First-principles data

PW91 run on CsRbCl2 (space group P4/mmm) (remark: doubtful: it includes the strain energy of another functional's geometry) finished: mixing enthalpy with respect to Fm3̄m CsCl and Fm3̄m RbCl = 10.16 meV per atom